First-principles data

- Fe-Co compound Fe6Co (R-3): r2SCAN bulk over shear modulus 3.02